| compound | symmetry | case | method | remark | result |
|---|---|---|---|---|---|
| Ti5Nb | Pmmm | - | PET-MAD-S 1.6 (machine-learned potential) | doubtful: it relaxed to a cell whose proportions differ from the given one's by over 8% | lowest zone-centre optic mode frequency (negative when imaginary) 28.49 cm-1 |
| Al$_{3}$ScO$_{6}$ | P$\bar{3}$m1 | - | DFT-PBE | - | lowest zone-centre optic mode frequency (negative when imaginary) 137.4 cm-1; orientationally averaged electronic relative permittivity ε$_{r}$,∞ 3.682 |
| Al$_{2}$GaIn$_{3}$Sb$_{6}$ | P3m1 | - | PET-OMat-S (machine-learned potential) | - | lowest zone-centre optic mode frequency (negative when imaginary) 23.28 cm-1 |
| germanium carbide (GeC) | P6$_{3}$/mmc | at 1.5 GPa | GFN1-xTB (tight binding) | - | lowest zone-centre optic mode frequency (negative when imaginary) 26.72 cm-1 |
| Al$_{2}$CuRu | P4/mmm | - | DFT (LDA) | - | lowest zone-centre optic mode frequency (negative when imaginary) 145.3 cm-1 |
| Al$_{4}$Pt | Ccce | - | MACE-MPA-0 (machine-learned potential) | - | lowest zone-centre optic mode frequency (negative when imaginary) -60.32 cm-1 |
| ordered Mg$_{0.75}$Zn$_{0.25}$O | Pm$\bar{3}$m | -1% biaxial strain in the (001) plane | rigid-ion Morse (force field) | - | lowest zone-centre optic mode frequency (negative when imaginary) 177.4 cm-1 |
| InP$_{2}$N$_{3}$ | Cm | - | DFT-PBE | - | lowest zone-centre optic mode frequency (negative when imaginary) 144.1 cm-1 |
| germanium phosphide (GeP) | - | two-dimensional (2D) nanosheet, +0.75% biaxial strain in its plane | PET-OMAD-S (machine-learned potential) | - | lowest zone-centre optic mode frequency (negative when imaginary) 60.32 cm-1 |
| ordered Ge$_{0.5}$Si$_{0.5}$C | R3m | on the lattice of SnSiC2 | SevenNet-0 (machine-learned potential) | - | lowest zone-centre optic mode frequency (negative when imaginary) 202.1 cm-1 |
| TiTaO4 | I-4m2 | - | MACE-MPA-0 (machine-learned potential) | - | lowest zone-centre optic mode frequency (negative when imaginary) 63.88 cm-1 |
| Ba2InNbO6 | P4/mmm | - | DFT-PBEsol | - | lowest zone-centre optic mode frequency (negative when imaginary) -203.4 cm-1 |